DFT results

Au₂Sr₂Sb (Immm, orthorhombic) / r2SCAN+rVV10 / ω_p 4.44 eV / Fermi-surface rms average of v_F 7.17 ×10⁵ m/s / bulk resistivity × electron mean free path 20.0 ×10⁻¹⁶ Ω m² / lowest plasma frequency ω_p 2.96 eV / plasma frequency along the direction where it is highest 5.61 eV / resistivity–mean free path product along the best axis 14.8 ×10⁻¹⁶ Ω m²
Sc₂La₂Ge₂O (I4/mmm, tetragonal) / DFT (r2SCAN) / resistivity × MFP, worst axis 55.2 ×10⁻¹⁶ Ω m² / current spin polarization 39 %